Calculated properties

We ran r2SCAN molecular dynamics on one impact of a neutral 50 eV Ar atom on CH₃-terminated Si(111) (θ = 0°, aim point 0.1 Å from the topmost Si atom, impact parameters 0.96 Å to H at 2.3 Å above the top and 0.99 Å to H at 2.3 Å above the top, T = 0 K, depth positive below the host's topmost atom and negative above) (remark: one trajectory, not a mean) and found that its projectile kinetic energy Ek at time 28 fs is 6.55 eV, its projectile kinetic energy Ek at time 40.7 fs is 4.11 eV, its projectile kinetic energy Ek at time 73.4 fs is 1.61 eV, its projectile kinetic energy Ek at time 143.6 fs is 0.45 eV, its projectile kinetic energy Ek at time 224.1 fs is 0.07 eV and its projectile kinetic energy Ek at time 304.7 fs is 0.55 eV.
We ran r2SCAN molecular dynamics on one impact of a neutral 25 eV Xe atom on amorphous SiO2 with 4.1 Si-CH3 per nm² (incident along the normal, on a line that passes 0.98 Å from H 1.2 Å above the top and 1.54 Å from H 1.4 Å above the top, slab at 0 K, at the moment of the greatest force on the projectile) (remark: the total energy wasn't well conserved; one trajectory, not a mean; a learned potential made the glass) and found that its projectile kinetic energy Ek is 15.64 eV.